DFT results

1. amorphous SiO2 surface bearing 4.1 OH groups per nm², pentakis(dimethylamido)tantalum adsorbed on a full inhibitor layer of acetic acid (bound by AcOH + OH* → C2H3O2* + H2O; 3.4 per nm²), less one molecule per cell,, lateral cell area: 1.45 nm²: transition-state theory on rev-vdW-DF2//r2SCAN+rVV10 (remark: not checked against measurements; one patch of a glass that a learned potential made; the slab has a lower form; with estimated vibrations) log10 k_des (k_des in s⁻¹) for desorption of the intact molecule at 150 °C 12.4
2. dimerized Si(100)-(2×1) surface saturated with one H atom per dimer atom, dicarbonyl(methylcyclopentadienyl)(nitrosyl)molybdenum adsorbed, lateral cell area: 1.18 nm²: transition-state theory on optB88-vdW//r2SCAN+rVV10 (remark: not checked against measurements) log10 k_des (k_des in s⁻¹) for desorption of the intact molecule at 150 °C 10.3, log10 k_des (k_des in s⁻¹) for desorption of the intact molecule at 250 °C 11.7, log10 k_des (k_des in s⁻¹) for desorption of the intact molecule at 350 °C 12.7
3. bare Cu(111), H2 adsorbed on a full inhibitor layer of ethanol (bound by EtOH → C2H5O* + ½ H2; 4.7 per nm²), 1.48 nm² cell: transition-state theory on optB88-vdW//r2SCAN+rVV10 (remark: r2SCAN+rVV10 missed its lab check on layers' densities and losses) log10 k_des (k_des in s⁻¹) for desorption of the intact molecule at 150 °C 12.3, log10 k_des (k_des in s⁻¹) for desorption of the intact molecule at 250 °C 12.2, log10 k_des (k_des in s⁻¹) for desorption of the intact molecule at 350 °C 12.1, log10 k_des (k_des in s⁻¹) for desorption of the intact molecule at 450 °C 12.1
4. clean Ru(0001) surface, (benzene)(1,3-cyclohexadiene)ruthenium adsorbed on a full inhibitor layer of butanethiol (bound by BuSH → C4H9S* + ½ H2; 5.7 per nm²), less one molecule per cell,, lateral cell area: 1.57 nm²: transition-state theory on rev-vdW-DF2//r2SCAN+rVV10 (remark: not checked against measurements; with estimated vibrations) log10 k_des (k_des in s⁻¹) for desorption of the intact molecule at 150 °C 12.7
5. NH2/NH-terminated amorphous Si3N4 (4.3 NH2/nm², 4.3 NH/nm²), tetrakis(dimethylamido)hafnium adsorbed on a full inhibitor layer of trichloro(propyl)silane (bound by Si(nPr)Cl3 + H* → SiC3H7Cl2* + HCl; 2.6 per nm²), less one molecule per cell,, lateral cell area: 1.16 nm²: transition-state theory on r2SCAN+rVV10 (remark: not checked against measurements; a better pose may have been missed; one patch of a glass that a learned potential made; the slab has a lower form; with estimated vibrations) log10 k_des (k_des in s⁻¹) for desorption of the intact molecule at 150 °C 12.9
6. amorphous HfO2 surface bearing 6.7 OH groups per nm², tricarbonyl(trimethylenemethane)ruthenium adsorbed on a full inhibitor layer of aniline (bound by aniline + OH* → C6H6N* + H2O; 4.2 per nm²), less one molecule per cell,, lateral cell area: 1.19 nm²: transition-state theory on HSE06-D3(BJ)//r2SCAN+rVV10 (remark: not checked against measurements; one patch of a glass that a learned potential made; with estimated vibrations) log10 k_des (k_des in s⁻¹) for desorption of the intact molecule at 150 °C 12.5
7. TiN(111) fully covered by F atoms sitting where the next N layer would be, Mo(CO)6 adsorbed, lateral cell area: 0.93 nm²: transition-state theory on r2SCAN+rVV10 (remark: not checked against measurements) log10 k_des (k_des in s⁻¹) for desorption of the intact molecule at 150 °C 12.9
8. clean W(110) surface, HfCl4 adsorbed on a full inhibitor layer of 1-hexyne (bound by BuCCH → C6H9* + ½ H2; 5.4 per nm²), less one molecule per cell,, lateral cell area: 1.48 nm²: transition-state theory on optB88-vdW//r2SCAN+rVV10 (remark: not checked against measurements; with estimated vibrations) log10 k_des (k_des in s⁻¹) for desorption of the intact molecule at 150 °C 11.9, log10 k_des (k_des in s⁻¹) for desorption of the intact molecule at 250 °C 12.8
9. amorphous Al2O3 surface bearing 7.2 OH groups per nm², tricarbonyl(trimethylenemethane)ruthenium adsorbed on a full inhibitor layer of butylphosphonic acid (bound by BuPO3H2 + OH* → PC4H10O3* + H2O; 5.4 per nm²), lateral cell area: 1.11 nm²: transition-state theory on ωB97M-V//r2SCAN+rVV10 (remark: not checked against measurements; one patch of a glass that a learned potential made; the reference layer relaxed to a lower form; the slab has a lower form; with estimated vibrations) log10 k_des (k_des in s⁻¹) for desorption of the intact molecule at 150 °C 11.5, log10 k_des (k_des in s⁻¹) for desorption of the intact molecule at 250 °C 12.7
10. amorphous InGaZnO4 surface bearing 6.9 OH groups per nm², tetrakis(dimethylamido)hafnium adsorbed on a full inhibitor layer of butanethiol (bound by BuSH + OH* → C4H9S* + H2O; 5.2 per nm²), lateral cell area: 1.16 nm²: transition-state theory on rev-vdW-DF2//r2SCAN+rVV10 (remark: not checked against measurements; one patch of a glass that a learned potential made; the slab has a lower form; with estimated vibrations) log10 k_des (k_des in s⁻¹) for desorption of the intact molecule at 150 °C 12.5
11. hydroxylated monoclinic ZrO2(-111), with 4.5 bridging OH per nm², MoO2Cl2 adsorbed on a full inhibitor layer of butylphosphonic acid (bound by BuPO3H2 + OH* → PC4H10O3* + H2O; 4.5 per nm²), 1.33 nm² cell: transition-state theory on r2SCAN+rVV10 (remark: not checked against measurements; the reference layer relaxed to a lower form; with estimated vibrations) log10 k_des (k_des in s⁻¹) for desorption of the intact molecule at 250 °C 12.8